First-principles data

When an O atom (bonded to 1 In, 1 Ga and 2 Zn; 2.98 Å from the defect) at an O vacancy holding one H (charge +1; as H on metal; the missing O was bonded to 1 In and 3 Zn; nearest metals Zn at 1.8 Å, Zn at 2.0 Å, In at 2.2 Å, Zn at 2.6 Å and Ga at 3.3 Å) in amorphous InGaZnO4 is calculated with DFT (r2SCAN) (remark: such values missed their lab check; a learned potential made the glass), the quadrupole coupling C_Q of ¹⁷O is 3.47 MHz and the field-gradient asymmetry η is 0.11.